Calculated properties

Within the RPA on the spins' coupling (on r2SCAN+U's orbitals), CaFe2Si4O12 (C2) is found to have a RPA ferromagnetic stabilization energy of -5 meV per magnetic atom. Hf2Rh (Fd-3m) was studied in r²SCAN, where its total magnetic moment per atom equals 0.00 Bohr magnetons per atom.